Formula  System  Functional  a$_{iso}$(¹⁷O) [MHz]  Uniaxial hyperfine constant b of the oxygen-17 nucleus (A∥ = a + 2b) [MHz]  eQV_zz/h at the ¹⁷O nucleus [MHz]  Quadrupolar asymmetry parameter η$_Q$  Spin density integrated over the atom's Voronoi cell [electrons]  PAW-sphere s spin population of the atom [electrons]
monoclinic HfO$_2$  technetium-for-hafnium substitution, charge -1, spin 1, about C1 symmetry, nucleus: O with 3 Hf at 2.08 to 2.13 Å, 2.66 Å from the atom with the most spin  DFT-HSE06  -14.4  -2.98  1.61  0.47  0.044  0.003